orthorhombic As<sub>2</sub>In<sub>3</sub>P (No. 44), (100) surface plane, 8.5-Å-thick slab
functional: SCAN
conduction band minimum below the vacuum level: 3.96 eV

rhombohedral AlGaO<sub>3</sub> (No. 161), (11-20) surface plane, 4.9-Å-thick slab
functional: PBEsol+D3(BJ)
conduction band minimum below the vacuum level: 4.79 eV